a-InGaZnO₄ (cooling rate 3 K/ps), O atom (neighbours Ga at 1.87 Å (which has 3 O), Ga at 1.94 Å (3 O), Zn at 2.21 Å (4 O), In at 2.34 Å (5 O); 2.79 Å from the defect) at an O vacancy holding one H (charge 0; as H on metal; the missing O was bonded to 1 In and 2 Ga; nearest metals Ga at 1.8 Å, Ga at 2.2 Å, In at 2.4 Å, In at 3.2 Å and In at 3.7 Å) by LAK on r2SCAN geometries (remark: a learned potential made the glass; it may ionize in a larger cell; this form is never the stable one in HSE06) -> net s spin on the atom (in its PAW sphere) 0.007 electrons, net p spin on the atom (in its PAW sphere) 0.043 electrons